DFT results

Within r2SCAN, V4MoSn (space group P4/mmm) is found to have an absorption cross section per unit volume of a small sphere in water from 400 to 700 nm of 10 μm²/μm³ and an absorption cross section per unit volume of a small sphere in water from 700 to 1350 nm of 3.1 μm²/μm³.
Within r2SCAN, PrCuSn (space group P63/mmc) is found to have an absorption cross section per unit volume of a small sphere in water from 400 to 700 nm of 17 μm²/μm³ and an absorption cross section per unit volume of a small sphere in water from 700 to 1350 nm of 5.5 μm²/μm³.
Within r2SCAN, Zn15Cu2Ca2 (space group R-3m, No. 166) is found to have an absorption cross section per unit volume of a small sphere in water from 400 to 700 nm of 13 μm²/μm³ and an absorption cross section per unit volume of a small sphere in water from 700 to 1350 nm of 3.1 μm²/μm³.
Ti3HfN2 (space group C2/m, No. 12) was studied in r2SCAN, where its absorption cross section per unit volume of a small sphere in water from 400 to 700 nm equals 15 μm²/μm³ and its absorption cross section per unit volume of a small sphere in water from 700 to 1350 nm equals 5.6 μm²/μm³.